Relaxed structures from a DFT study of interstitial H in amorphous In-Ga-Sn oxide (In:Ga:Sn = 1:1:1)

They can include metastable forms and reference structures, such as a clean host or a free molecule. Learned potentials proposed many of the starting structures, and made any amorphous part.

A periodic cell (Ga19HIn19O95Sn19, charge +1), relaxed in HSE06:
153
Lattice="12.5492 0 0 0 12.5492 0 0 0 12.5492" pbc="T T T"
In 9.744 3.725 0.093
O 7.794 4.439 0.103
O 7.82 9.147 0.051
In 9.348 12.241 0.055
In 0.326 4.827 0.384
O 0.032 6.916 0.384
O 2.727 10.604 0.388
Sn 3.887 5.059 0.537
O 12.546 9.715 0.534
In 6.342 10.496 0.477
O 11.338 0.067 0.819
O 9.31 1.868 0.849
O 3.307 3.174 0.78
Sn 3.528 8.769 0.89
O 4.805 12.473 0.946
O 1.872 0.88 1.06
O 6.162 2.192 1.105
O 3.919 6.884 1.159
Sn 9.288 8.526 1.314
O 7.672 11.947 1.37
Ga 3.048 12.08 1.398
Ga 6.825 3.827 1.527
O 10.988 4.599 1.499
O 9.903 10.436 1.515
Ga 11.652 10.97 1.546
O 8.92 6.667 1.71
Ga 0.273 8.186 1.654
O 4.999 9.669 1.908
O 0.909 3.802 2.115
O 5.285 4.722 2.097
O 1.899 8.752 2.335
Sn 6.032 0.7 2.393
In 2.412 2.402 2.466
Ga 9.5 1.555 2.612
O 11.231 8.196 2.63
O 8.063 9.215 2.869
O 7.981 4.088 3.014
Ga 8.405 11.129 3.078
O 0.063 11.189 3.093
Ga 8.777 5.741 3.192
O 3.051 11.474 3.16
O 4.297 1.438 3.312
O 7.684 1.586 3.278
Sn 11.833 4.115 3.28
O 9.769 12.429 3.343
O 11.024 2.244 3.393
O 0.283 6.004 3.611
O 6.509 11.713 3.575
Ga 4.859 4.889 3.849
O 1.268 1.326 3.889
Sn 1.625 10.14 3.901
In 4.978 10.423 3.897
O 3.153 4.099 4.132
In 11.667 0.16 4.252
O 10.316 5.335 4.346
Sn 11.58 7.327 4.433
O 5.078 6.521 4.545
O 7.815 6.595 4.49
Sn 7.507 2.864 4.743
O 3.359 9.424 4.748
In 3.085 0.454 4.806
Sn 7.979 8.559 4.784
O 0.398 8.796 4.832
H 3.26 3.454 4.876
O 8.694 10.438 4.927
O 0.141 3.837 5.128
O 5.99 4.051 5.07
O 6.022 9.048 5.133
In 1.642 5.332 5.287
Ga 0.849 2.214 5.495
O 10.028 7.98 5.498
O 1.615 11.411 5.532
O 9.319 2.946 5.595
Sn 4.351 7.925 5.739
O 2.56 7.139 5.773
O 11.241 11.267 5.861
O 4.537 11.995 5.912
O 2.591 2.135 6.023
O 7.151 1.456 6.102
Ga 9.788 4.672 6.092
In 6.608 5.91 6.123
O 12.224 1.032 6.161
O 0.116 6.593 6.302
Ga 1.192 8.151 6.385
Sn 9.387 11.09 6.652
O 7.704 7.998 6.804
Ga 0.215 11.924 6.885
O 2.667 4.691 6.983
O 8.121 4.846 6.951
O 7.323 11.318 7.104
O 5.03 6.588 7.245
Sn 5.887 0.292 7.264
O 4.347 9.13 7.342
In 3.158 10.808 7.274
In 8.75 1.867 7.47
O 10.468 5.754 7.456
Sn 9.647 7.784 7.542
O 1.312 9.476 7.585
In 6.364 9.59 7.702
O 9.728 0.1 7.873
O 4.812 1.892 7.92
O 1.864 12.336 7.864
In 2.886 2.859 7.98
O 9.561 9.711 8.026
Ga 3.674 5.752 8.213
O 11.579 7.958 8.234
Sn 12.423 6.076 8.308
O 9.991 3.153 8.412
O 4.953 11.457 8.491
O 0.1 4.163 8.606
O 1.862 6.601 8.647
O 11.976 11.314 8.582
O 7.165 1.169 8.664
Ga 12.376 9.542 8.713
In 8.931 4.912 9.013
O 4.21 4.169 9.06
Ga 5.66 2.995 9.206
O 9.006 7.01 9.279
O 1.691 2.109 9.48
O 7.055 4.254 9.605
O 6.565 8.944 9.634
Sn 10.449 12.229 9.703
Sn 2.002 0.216 9.802
Sn 11.534 3.136 9.827
O 3.976 6.856 10.002
O 2.572 10.689 9.988
O 11.61 1.214 10.174
Ga 7.158 0.664 10.448
O 12.525 6.369 10.403
O 0.033 9.098 10.481
In 4.581 11.139 10.527
Sn 2.055 6.776 10.638
Ga 5.36 7.89 10.584
O 10.159 4.358 10.723
O 8.938 0.754 10.789
O 5.956 2.018 10.761
In 8.269 8.246 10.79
O 3.612 0.444 10.979
O 10.107 10.935 11.085
O 6.709 6.809 11.229
O 6.459 11.677 11.211
O 0.743 12.096 11.222
Ga 6.691 4.996 11.261
Ga 11.718 7.695 11.445
Sn 1.324 10.194 11.557
O 12.275 3.137 11.828
O 5.123 4.326 11.818
O 4.832 9.28 11.766
O 2.202 8.339 11.85
O 2.177 5.302 11.967
O 10.037 7.967 11.972
In 4.554 1.893 12.232
In 0.171 1.186 12.385

A periodic cell (Ga19HIn19O95Sn19, charge -1), relaxed in r2SCAN:
153
Lattice="12.5492 0 0 0 12.5492 0 0 0 12.5492" pbc="T T T"
In 9.309 0.105 0.116
In 0.48 4.708 0.18
O 0.11 6.843 0.224
O 2.641 10.633 0.35
In 6.356 10.581 0.436
Sn 4.099 5.121 0.492
O 12.447 9.638 0.455
O 3.472 3.262 0.625
O 11.43 0.141 0.813
Sn 3.535 8.805 0.849
O 6.209 2.118 0.888
O 9.276 2.012 0.977
O 4.17 6.966 1.025
O 4.791 12.424 0.971
O 2.123 1.005 1.129
O 11.123 4.662 1.221
Sn 9.275 8.654 1.195
Ga 7.117 3.647 1.359
Ga 3.03 12.036 1.446
O 7.642 12.043 1.351
O 8.87 6.776 1.457
Ga 11.641 10.986 1.474
Ga 0.284 8.085 1.553
O 9.914 10.504 1.762
In 0.148 1.248 1.939
O 0.866 3.462 1.898
O 5.639 4.721 1.881
O 4.99 9.735 1.881
O 1.918 8.703 2.233
Sn 6.103 0.728 2.349
In 2.806 2.636 2.495
O 8.497 3.996 2.549
O 11.251 8.143 2.517
Ga 9.255 2.16 2.841
O 7.973 9.276 2.751
O 0.329 11.341 2.779
Ga 8.94 5.729 2.899
Sn 11.897 4.266 3.061
Ga 8.448 11.197 3.115
O 11.17 2.323 3.188
O 3.127 11.474 3.194
O 4.409 1.474 3.346
O 0.483 6.06 3.316
O 9.491 0.241 3.354
O 7.385 1.895 3.352
O 3.246 4.454 3.468
Ga 5.044 4.831 3.643
O 6.559 11.775 3.617
O 1.406 1.44 3.691
Sn 1.607 10.167 3.791
In 5.024 10.461 3.919
O 10.49 5.451 4.001
O 7.918 6.526 4.206
Sn 11.611 7.218 4.296
O 5.208 6.487 4.388
Sn 8.072 8.489 4.612
O 0.407 8.781 4.698
O 3.348 9.387 4.702
In 3.093 0.477 4.768
O 0.232 3.891 4.896
O 6.089 3.961 4.911
In 1.884 5.249 4.892
O 9.257 2.82 5.019
O 8.708 10.394 4.951
In 10.485 0.717 5.077
O 6.106 9.019 5.056
Ga 0.764 2.207 5.264
Sn 7.214 2.237 5.343
O 10.079 7.958 5.379
O 1.582 11.394 5.483
Sn 4.458 7.878 5.607
O 2.693 7.017 5.669
O 4.526 11.913 5.804
In 6.726 5.769 5.876
O 11.076 11.369 6.002
O 2.377 1.966 6.051
O 0.209 6.511 6.074
Ga 1.299 8.054 6.139
O 12.171 1.169 6.201
Ga 9.733 4.045 6.313
O 8.934 0.573 6.455
O 7.687 7.653 6.59
O 2.741 4.584 6.69
Ga 0.178 11.935 6.733
H 4.862 2.548 6.849
Sn 9.183 11.115 6.846
O 8.055 4.595 6.906
O 5.103 6.493 7.104
O 7.09 11.176 7.101
O 4.445 9.102 7.243
In 3.137 10.75 7.151
Sn 5.812 0.197 7.272
O 10.501 5.6 7.253
Sn 9.652 7.571 7.366
In 6.531 9.248 7.534
O 1.518 9.264 7.452
O 4.618 1.937 7.56
O 1.774 12.315 7.813
In 2.582 2.884 7.902
O 9.996 3.099 7.912
Ga 3.602 5.756 7.869
O 9.119 9.399 7.922
Sn 12.465 5.97 8.066
O 11.611 7.856 8.051
O 0.286 4.048 8.303
O 12.099 11.032 8.446
In 9.161 1.318 8.531
O 1.929 6.535 8.492
O 4.582 11.701 8.48
O 7.058 1.067 8.621
Ga 0.066 9.308 8.564
O 9.473 11.828 8.752
In 8.955 4.778 8.901
O 3.868 4.255 9.009
O 9.035 6.899 9.185
O 11.212 1.194 9.461
O 1.433 2.054 9.478
O 6.554 9.043 9.574
O 7.035 4.53 9.664
Sn 1.832 0.105 9.767
Sn 12.005 2.972 9.754
Ga 5.361 3.755 9.882
O 4.066 6.976 9.928
O 2.448 10.597 9.957
Sn 11.04 11.815 9.988
O 0.055 6.239 10.223
O 10.317 4.115 10.353
O 0.006 8.978 10.371
Ga 6.925 0.867 10.468
Sn 2.164 6.757 10.514
In 4.483 11.105 10.454
O 5.526 2.101 10.609
Ga 5.416 7.977 10.594
In 8.397 8.456 10.557
O 8.663 1.238 10.864
O 3.368 0.33 10.995
O 0.366 11.923 10.963
O 6.262 11.865 11.209
O 6.872 7.113 11.331
Ga 11.725 7.519 11.304
Ga 7.026 5.349 11.354
O 5.284 4.731 11.535
Sn 1.228 10.12 11.535
O 10.089 11.11 11.503
O 12.248 3.062 11.729
O 4.839 9.37 11.741
O 10.083 8.041 11.791
O 2.224 8.317 11.79
O 2.341 5.307 11.882
In 4.39 1.635 12.272
In 10.009 3.557 12.357
O 8.03 4.347 12.439
O 7.934 9.393 12.416

A periodic cell (Ga19HIn19O95Sn19, charge -1), relaxed in HSE06:
153
Lattice="12.5492 0 0 0 12.5492 0 0 0 12.5492" pbc="T T T"
In 9.317 0.136 0.106
In 0.488 4.727 0.188
O 0.116 6.859 0.229
O 2.644 10.645 0.334
In 6.368 10.586 0.414
Sn 4.093 5.13 0.485
O 12.453 9.662 0.454
O 3.475 3.277 0.638
Sn 3.532 8.815 0.818
O 11.437 0.15 0.865
O 6.197 2.132 0.902
O 9.301 2.031 0.965
O 4.138 6.973 0.999
O 4.78 12.45 0.964
O 2.129 1.011 1.131
O 11.146 4.674 1.223
Sn 9.268 8.669 1.196
O 7.648 12.05 1.33
Ga 7.103 3.656 1.383
O 8.898 6.799 1.478
Ga 0.294 8.113 1.545
Ga 11.648 10.992 1.503
Ga 3.028 12.038 1.452
O 4.992 9.745 1.836
O 9.924 10.493 1.774
In 0.155 1.3 1.918
O 0.869 3.473 1.899
O 5.62 4.733 1.88
O 1.934 8.713 2.208
Sn 6.102 0.728 2.335
In 2.813 2.637 2.501
O 11.287 8.153 2.531
O 8.496 4.006 2.556
Ga 9.262 2.164 2.831
O 7.984 9.282 2.759
O 0.347 11.291 2.799
Ga 8.944 5.739 2.91
Sn 11.904 4.278 3.068
Ga 8.45 11.2 3.111
O 11.164 2.354 3.176
O 3.138 11.463 3.193
O 4.41 1.463 3.338
O 7.387 1.893 3.334
O 0.492 6.05 3.346
O 9.486 0.251 3.366
O 3.246 4.434 3.498
Ga 5.036 4.834 3.645
O 6.548 11.765 3.58
O 1.416 1.43 3.67
Sn 1.628 10.143 3.793
In 5.038 10.431 3.878
O 10.507 5.475 3.975
O 7.922 6.544 4.21
Sn 11.625 7.225 4.295
O 5.207 6.486 4.384
Sn 8.077 8.499 4.616
O 3.372 9.353 4.646
O 0.44 8.758 4.706
In 3.113 0.461 4.758
O 0.251 3.874 4.878
O 6.107 3.976 4.895
In 1.877 5.245 4.9
O 9.233 2.827 5.049
O 6.106 9.005 5.028
O 8.708 10.395 4.952
In 10.464 0.702 5.094
Ga 0.772 2.19 5.239
Sn 7.194 2.239 5.317
O 10.086 7.943 5.376
O 1.607 11.361 5.489
Sn 4.456 7.872 5.59
O 2.699 7.004 5.691
O 4.53 11.902 5.812
In 6.725 5.785 5.867
O 2.373 1.929 6.036
O 11.076 11.366 6.006
O 0.208 6.505 6.094
O 12.176 1.147 6.159
Ga 1.301 8.035 6.161
Ga 9.683 4.037 6.358
O 8.938 0.547 6.474
O 7.689 7.675 6.586
O 2.706 4.557 6.693
Ga 0.187 11.926 6.717
Sn 9.195 11.1 6.849
H 4.938 2.502 6.882
O 8.038 4.656 6.938
O 5.087 6.484 7.082
O 7.097 11.147 7.103
O 4.448 9.102 7.207
In 3.133 10.743 7.155
Sn 5.807 0.142 7.28
O 10.493 5.597 7.263
Sn 9.655 7.563 7.358
O 4.619 1.871 7.538
O 1.515 9.249 7.471
In 6.519 9.234 7.533
Ga 3.59 5.733 7.841
O 1.776 12.298 7.815
In 2.619 2.845 7.875
O 9.915 3.096 7.949
O 9.168 9.394 7.9
Sn 12.458 5.977 8.079
O 11.611 7.851 8.055
O 0.22 4.065 8.334
O 12.103 11.044 8.446
In 9.132 1.297 8.544
O 1.934 6.503 8.504
O 4.59 11.647 8.487
O 7.033 1.028 8.618
Ga 0.049 9.314 8.564
O 9.487 11.822 8.75
In 8.951 4.792 8.929
O 3.912 4.223 8.956
O 9.04 6.903 9.182
O 1.425 2.053 9.429
O 11.196 1.213 9.48
O 6.583 8.986 9.556
O 7.047 4.521 9.699
Sn 1.816 0.117 9.757
Sn 11.994 2.979 9.778
Ga 5.37 3.754 9.891
O 4.061 6.976 9.946
O 2.432 10.622 9.972
Sn 11.047 11.831 9.979
O 0.069 6.29 10.225
O 10.307 4.113 10.381
O 12.529 9.021 10.377
Ga 6.899 0.85 10.465
Sn 2.165 6.763 10.514
In 4.442 11.127 10.475
O 5.524 2.105 10.628
Ga 5.414 7.976 10.59
In 8.39 8.409 10.576
O 8.63 1.213 10.855
O 3.356 0.369 10.966
O 0.364 11.943 10.952
O 6.23 11.853 11.205
O 6.856 7.103 11.349
Ga 11.737 7.554 11.316
Ga 7.011 5.343 11.377
O 5.268 4.732 11.535
Sn 1.217 10.142 11.534
O 10.116 11.165 11.512
O 12.272 3.094 11.728
O 4.832 9.377 11.716
O 10.085 8.053 11.8
O 2.212 8.336 11.766
O 2.337 5.322 11.884
In 4.373 1.648 12.278
In 10.003 3.608 12.384
O 7.934 9.387 12.412
O 8.019 4.366 12.471

A periodic cell (Ga19HIn19O95Sn19, charge -1), relaxed in r2SCAN:
153
Lattice="12.5492 0 0 0 12.5492 0 0 0 12.5492" pbc="T T T"
O 7.856 9.137 0.02
In 9.461 12.407 0.22
In 0.458 4.805 0.348
O 0.094 6.905 0.339
In 6.353 10.485 0.397
O 2.666 10.668 0.445
In 0.38 1.351 0.454
Sn 4.03 5.174 0.46
O 12.507 9.687 0.592
O 3.304 3.366 0.754
O 4.892 12.284 0.772
O 9.326 1.885 0.95
O 6.105 2.201 0.896
Sn 3.499 8.836 0.902
O 11.445 0.151 1.124
O 2.268 1.025 1.085
O 3.955 6.957 1.177
O 11.076 4.603 1.315
Sn 9.316 8.569 1.335
O 7.659 11.968 1.306
Ga 7.002 3.739 1.377
Ga 3.195 12.092 1.49
O 9.909 10.513 1.611
Ga 11.682 10.954 1.623
O 8.952 6.693 1.675
Ga 0.268 8.108 1.692
O 0.768 3.389 1.904
O 5.567 4.843 1.885
O 5.01 9.676 1.922
Sn 6.074 0.651 2.157
O 1.877 8.751 2.352
O 8.46 3.945 2.529
In 2.662 2.606 2.581
O 11.216 8.186 2.643
Ga 9.248 1.995 2.829
O 8.041 9.274 2.851
O 4.327 1.279 3.104
Ga 8.855 5.631 3.098
Ga 8.34 11.202 3.13
O 7.376 1.795 3.176
Sn 11.856 4.094 3.183
O 0.015 11.204 3.211
O 3.055 11.434 3.21
O 9.494 0.116 3.412
O 0.292 5.979 3.377
O 10.973 2.299 3.463
O 6.5 11.754 3.531
O 3.183 4.43 3.621
Ga 4.914 5.055 3.604
O 1.456 1.356 3.82
In 5.004 10.434 3.94
Sn 1.603 10.136 3.957
In 11.396 0.148 4.248
O 10.364 5.225 4.347
O 7.882 6.574 4.341
O 5.128 6.645 4.435
Sn 11.587 7.194 4.431
O 6.2 4.279 4.698
Sn 8.034 8.523 4.735
O 3.358 9.408 4.744
In 3.172 0.466 4.792
O 0.385 8.744 4.828
Sn 6.826 2.408 4.964
O 0.317 3.828 4.964
O 8.64 10.444 4.977
In 1.883 5.236 5.105
O 6.073 9.07 5.197
H 5.197 1.977 5.307
O 8.809 2.847 5.32
Ga 0.866 2.157 5.395
O 10.053 7.98 5.465
O 1.6 11.386 5.619
O 2.593 7.094 5.731
Sn 4.359 7.931 5.72
O 11.145 11.261 5.909
O 4.55 11.885 5.904
O 12.145 1.039 6.046
In 6.664 5.899 5.977
O 7.378 0.795 6.074
Ga 9.681 4.356 6.102
O 2.497 1.938 6.157
O 0.184 6.487 6.154
Ga 1.212 8.082 6.355
O 7.741 7.883 6.756
Sn 9.31 10.973 6.764
O 2.837 4.662 6.881
Ga 0.142 11.962 6.879
O 8.118 4.913 6.969
O 5.113 6.605 7.202
Sn 5.912 0.108 7.334
In 8.831 1.712 7.299
In 3.077 10.834 7.325
O 10.506 5.744 7.368
O 4.294 9.113 7.364
O 7.293 11.093 7.389
Sn 9.666 7.646 7.523
O 1.388 9.381 7.604
O 10.081 3.239 7.695
In 6.347 9.312 7.686
O 4.899 1.847 7.794
In 2.973 2.848 7.927
O 1.725 12.408 7.943
O 9.669 12.514 7.993
O 11.664 7.921 8.116
O 9.568 9.554 8.101
Ga 3.761 5.729 8.155
Sn 12.443 6.03 8.171
O 0.199 4.12 8.313
O 7.226 1.251 8.643
O 1.899 6.553 8.575
O 11.959 11.215 8.589
O 4.765 11.504 8.555
Ga 12.429 9.476 8.695
In 9.099 4.742 8.918
O 4.339 4.127 8.975
Ga 5.806 2.9 9.078
O 9.106 6.86 9.33
O 1.646 2.317 9.538
O 7.163 4.182 9.502
O 11.865 1.109 9.599
O 6.623 8.815 9.643
Sn 12.152 3.026 9.802
Sn 10.523 12.22 9.783
Sn 1.69 0.329 9.88
O 3.998 6.878 9.962
O 2.408 10.82 10.068
O 12.524 6.299 10.331
Ga 7.232 0.672 10.44
O 10.388 3.949 10.456
O 0.029 9.06 10.487
Sn 2.059 6.854 10.568
Ga 5.352 7.91 10.623
In 4.452 11.335 10.608
O 5.936 1.962 10.681
O 9.025 0.808 10.826
In 8.284 8.09 10.808
O 3.45 0.64 10.884
Ga 6.706 4.939 11.111
O 6.475 11.66 11.078
O 6.648 6.754 11.303
O 10.341 11.082 11.328
Ga 11.731 7.623 11.409
O 0.634 12.255 11.488
O 5.09 4.319 11.63
Sn 1.217 10.273 11.629
O 4.806 9.343 11.742
O 12.483 3.019 11.813
O 2.205 8.409 11.822
O 2.248 5.373 11.893
O 10.076 7.971 11.97
In 4.438 2.083 12.084
O 7.886 4.322 12.384
In 9.842 3.62 12.488

A periodic cell (Ga19HIn19O95Sn19, charge -1), relaxed in HSE06:
153
Lattice="12.5492 0 0 0 12.5492 0 0 0 12.5492" pbc="T T T"
O 7.846 9.125 0.02
In 9.457 12.4 0.197
In 0.384 1.298 0.369
In 0.446 4.81 0.378
O 0.084 6.911 0.357
In 6.354 10.486 0.388
O 2.666 10.671 0.448
Sn 4.021 5.163 0.469
O 12.525 9.706 0.588
O 3.324 3.348 0.752
O 4.894 12.293 0.783
O 9.34 1.883 0.928
O 6.119 2.201 0.907
Sn 3.5 8.841 0.885
O 11.448 0.137 1.072
O 2.228 1.014 1.102
O 3.98 6.969 1.106
O 11.074 4.574 1.33
Sn 9.31 8.569 1.325
O 7.662 11.963 1.294
Ga 6.985 3.757 1.381
Ga 3.195 12.101 1.491
O 9.915 10.494 1.585
Ga 11.678 10.956 1.621
O 8.996 6.703 1.706
Ga 0.273 8.133 1.688
O 5.538 4.833 1.902
O 5.008 9.675 1.897
O 0.787 3.465 1.952
Sn 6.079 0.65 2.156
O 1.887 8.761 2.342
O 8.434 3.948 2.534
In 2.648 2.612 2.569
O 11.244 8.196 2.658
Ga 9.257 1.974 2.794
O 8.064 9.273 2.854
O 4.33 1.28 3.081
Ga 8.861 5.627 3.114
Ga 8.331 11.195 3.125
O 7.397 1.768 3.186
Sn 11.85 4.088 3.212
O 0.011 11.207 3.209
O 3.061 11.432 3.209
O 9.507 0.093 3.382
O 0.273 5.967 3.432
O 10.954 2.3 3.474
O 6.49 11.738 3.507
O 3.175 4.419 3.642
Ga 4.902 5.033 3.629
O 1.502 1.364 3.826
Sn 1.609 10.143 3.95
In 5.004 10.411 3.908
In 11.372 0.118 4.266
O 7.872 6.579 4.336
O 10.353 5.208 4.364
O 5.122 6.627 4.442
Sn 11.598 7.214 4.439
O 6.179 4.26 4.733
Sn 8.03 8.52 4.73
O 3.363 9.397 4.722
In 3.204 0.48 4.776
O 0.406 8.746 4.825
Sn 6.83 2.395 4.957
O 0.324 3.808 4.979
O 8.632 10.436 4.981
In 1.867 5.236 5.112
O 6.07 9.051 5.148
H 5.205 1.954 5.277
Ga 0.885 2.139 5.392
O 8.766 2.87 5.382
O 10.051 7.957 5.464
O 1.599 11.361 5.617
O 2.603 7.089 5.739
Sn 4.364 7.93 5.706
O 11.118 11.264 5.913
O 4.546 11.896 5.901
O 12.165 1.009 6.019
In 6.657 5.901 5.971
O 7.365 0.801 6.086
Ga 9.667 4.376 6.125
O 2.497 1.896 6.181
O 0.189 6.509 6.18
Ga 1.227 8.088 6.351
O 7.74 7.903 6.741
Sn 9.291 10.963 6.765
O 2.815 4.652 6.88
Ga 0.142 11.94 6.871
O 8.145 5.017 6.986
O 5.099 6.602 7.186
Sn 5.903 0.111 7.328
In 8.81 1.714 7.319
O 4.326 9.133 7.328
In 3.089 10.833 7.294
O 10.529 5.751 7.396
O 7.272 11.089 7.374
Sn 9.66 7.632 7.519
O 1.394 9.371 7.612
O 10.036 3.252 7.714
In 6.366 9.3 7.689
O 4.916 1.863 7.783
In 2.986 2.848 7.914
O 1.719 12.355 7.949
O 9.643 12.507 7.983
Ga 3.746 5.728 8.139
O 11.652 7.931 8.14
O 9.544 9.538 8.076
Sn 12.451 6.056 8.194
O 0.179 4.154 8.382
O 4.741 11.536 8.547
O 7.212 1.234 8.643
O 1.912 6.538 8.599
O 11.931 11.212 8.565
Ga 12.432 9.483 8.699
In 9.109 4.756 8.938
O 4.337 4.132 8.962
Ga 5.803 2.908 9.078
O 9.096 6.867 9.327
O 1.64 2.279 9.492
O 7.173 4.177 9.506
O 11.81 1.135 9.616
O 6.623 8.812 9.644
Sn 12.151 3.024 9.829
Sn 10.51 12.228 9.764
Sn 1.749 0.314 9.861
O 3.999 6.883 9.978
O 2.438 10.82 10.086
O 0 6.353 10.34
Ga 7.222 0.671 10.436
O 10.395 3.953 10.49
O 0.021 9.104 10.496
Sn 2.074 6.838 10.586
Ga 5.355 7.911 10.632
In 4.464 11.332 10.594
O 5.939 1.972 10.677
O 9.005 0.79 10.819
In 8.284 8.086 10.808
O 3.469 0.639 10.899
Ga 6.701 4.941 11.107
O 6.46 11.666 11.081
O 6.658 6.754 11.285
O 10.324 11.095 11.298
Ga 11.745 7.659 11.425
O 0.657 12.25 11.434
O 5.091 4.33 11.644
Sn 1.236 10.276 11.624
O 4.806 9.352 11.735
O 12.541 3.019 11.818
O 2.199 8.409 11.817
O 2.237 5.377 11.926
O 10.076 7.981 11.969
In 4.465 2.084 12.088
O 7.873 4.338 12.395
In 9.819 3.643 12.507

A periodic cell (Ga19In19O95Sn19), relaxed in r2SCAN:
152
Lattice="12.5492 0 0 0 12.5492 0 0 0 12.5492" pbc="T T T"
In 9.298 0.099 0.089
O 0.086 6.854 0.209
In 0.47 4.74 0.296
O 2.625 10.642 0.293
Sn 4.083 5.109 0.387
O 12.425 9.67 0.437
In 6.331 10.601 0.468
O 3.473 3.263 0.629
O 11.402 0.148 0.814
Sn 3.489 8.8 0.795
O 9.216 2.017 0.954
O 6.2 2.148 0.973
O 4.085 6.947 0.96
O 4.794 12.452 1
O 2.086 1.005 1.177
Sn 9.256 8.652 1.211
Ga 7.118 3.681 1.366
O 11.084 4.727 1.365
Ga 3.023 12.037 1.404
O 7.631 12.081 1.374
O 8.835 6.776 1.482
Ga 0.243 8.111 1.522
Ga 11.615 10.999 1.474
O 9.882 10.526 1.735
O 5.645 4.8 1.794
O 4.954 9.719 1.841
In 0.146 1.19 2.024
O 0.862 3.484 1.968
O 1.875 8.711 2.198
Sn 6.084 0.771 2.429
In 2.779 2.639 2.508
O 11.206 8.169 2.487
O 8.456 3.974 2.62
Ga 9.256 2.105 2.796
O 7.947 9.297 2.751
O 0.303 11.365 2.783
Ga 8.973 5.708 2.898
Ga 8.455 11.237 3.099
O 3.097 11.452 3.146
O 11.177 2.291 3.151
Sn 11.898 4.222 3.157
O 3.19 4.536 3.345
O 0.43 6.093 3.294
O 9.509 0.264 3.388
O 4.382 1.486 3.363
O 7.401 1.896 3.514
Ga 4.959 4.969 3.502
O 6.537 11.777 3.633
O 1.436 1.48 3.805
Sn 1.581 10.157 3.772
In 5.028 10.429 3.877
O 10.479 5.447 4.072
O 7.895 6.53 4.175
O 5.146 6.577 4.317
Sn 11.562 7.241 4.266
Sn 8.061 8.504 4.596
O 3.346 9.371 4.571
In 3.099 0.371 4.72
O 0.333 8.812 4.698
In 1.866 5.391 4.773
O 0.345 3.899 4.944
O 5.747 3.963 4.896
O 8.688 10.427 4.921
O 9.533 2.878 5.002
In 10.498 0.917 5.113
O 6.102 9.01 5.097
O 10.049 8.009 5.342
Sn 7.478 2.447 5.422
Ga 1.009 2.289 5.478
O 1.536 11.35 5.507
Sn 4.369 7.932 5.579
O 2.591 7.129 5.654
In 6.655 5.815 5.766
O 4.479 11.77 5.822
O 10.967 11.599 5.979
O 2.711 1.911 6.086
O 0.146 6.499 6.072
O 12.268 1.26 6.225
Ga 1.17 8.089 6.171
O 8.582 0.811 6.319
O 5.801 1.713 6.276
Ga 9.73 4.133 6.326
In 4.303 3.184 6.374
O 7.833 4.237 6.431
O 2.969 4.712 6.415
O 7.714 7.603 6.597
Ga 0.143 12.016 6.735
Sn 9.126 11.181 6.775
O 5.131 6.611 7.052
O 7.091 11.015 7.105
O 10.305 5.662 7.229
O 4.356 9.14 7.238
In 3.026 10.772 7.248
Sn 5.831 12.504 7.25
Sn 9.657 7.656 7.357
In 6.445 9.086 7.51
O 1.472 9.22 7.532
Ga 3.683 5.721 7.848
O 1.698 12.362 7.84
O 9.691 3.212 7.947
O 9.222 9.49 7.881
O 11.62 7.836 8.01
Sn 12.473 5.948 8.066
O 12.454 4.04 8.282
O 11.992 11.049 8.349
O 4.532 4.077 8.365
O 1.977 6.304 8.484
O 4.485 11.789 8.519
O 6.902 0.979 8.635
In 9.005 1.441 8.649
Ga 12.521 9.343 8.569
O 9.449 11.997 8.585
In 9.153 4.903 9.077
O 9.069 7.008 9.213
O 11.082 1.311 9.518
O 6.532 8.997 9.545
O 7.213 4.544 9.687
Sn 1.813 0.27 9.778
O 1.377 2.16 9.777
Ga 5.548 3.712 9.797
Sn 12.112 2.965 9.924
O 4.063 6.885 9.873
O 2.393 10.649 9.91
Sn 10.997 11.898 9.9
O 0.069 6.347 10.181
O 12.425 9.067 10.37
Ga 6.834 0.773 10.477
O 10.429 4.185 10.489
Sn 2.141 6.746 10.486
In 4.384 11.084 10.49
O 5.538 2.106 10.635
Ga 5.39 7.937 10.572
In 8.37 8.505 10.6
O 8.553 1.216 10.85
O 0.307 11.955 10.888
O 3.346 0.326 11.051
O 6.198 11.782 11.214
O 6.85 7.119 11.349
Ga 11.7 7.565 11.301
O 5.269 4.733 11.4
Ga 7.04 5.361 11.372
O 9.988 11.147 11.362
Sn 1.172 10.177 11.481
O 2.172 8.344 11.706
O 4.794 9.32 11.705
O 2.302 5.283 11.84
O 10.053 8.042 11.83
O 12.192 3.075 11.931
In 4.386 1.65 12.285
O 7.906 9.415 12.444
In 10.05 3.607 12.463
O 8.041 4.376 12.473
